First-principles data

[WC] calcium disilicide in Fm-3m (remark: doubtful: it includes the strain energy of another functional's geometry): total-energy difference E − E_R-3m = 854.1 meV/atom